| formula | symmetry | functional | bulk modulus [GPa] |
|---|---|---|---|
| CoCa$_2$O$_4$ | Immm | r2SCAN+U | 127 |
| Tl2Pb(SeO4)2 | R-3m | r2SCAN+rVV10 | 47.2 |
| InCa$_8$N$_4$ | I4/m | r2SCAN | 50.8 |
| Zn$_5$ZrSc$_4$ | P4/mmm | r2SCAN | 87.4 |
| La2Y7 | P-31m | r2SCAN | 33.2 |
| TaCa$_6$O$_8$ | Fm$\bar{3}$m | r2SCAN | 109 |
| Sc2AgGa3 | Pmm2 | r2SCAN | 89.2 |
| Sn$_2$MgSe$_4$ | C2/m | r2SCAN+rVV10 | 43.5 |
| RhRuCr$_4$ | F$\bar{4}$3m | r2SCAN | 253 |
| Sr2Rh4AuSb3 | P-4m2 | r2SCAN | 100 |
| monoclinic ErO₂H₂Cl | P2₁/m | r2SCAN+rVV10 | 57.8 |
| KSb$_2$Se$_4$ | P$\bar{1}$ | r2SCAN+rVV10 | 17.2 |